Simulation summary

HSE06 ΔSCF on r²SCAN geometries run on InGaZnO4 (amorphous), Zn atom (neighbours O at 1.97, 2.02, 2.03 and 2.21 Å; H at 1.75 Å; nearest metal Zn at 2.85 Å; 1.75 Å from the defect) at interstitial H (charge -1; as H on metal; nearest metals Zn at 1.8 Å, In at 1.8 Å, In at 2.6 Å, In at 3.2 Å and Ga at 3.3 Å) (remark: not checked against measurements; a learned potential made the glass; usually not the lowest form at this charge; includes a lasting rearrangement of the glass; without the cell's charged background, about 0.2 eV higher per unit of positive charge) finished: zinc 2p core-level binding energy minus its mean value in the film without defects = -0.09 eV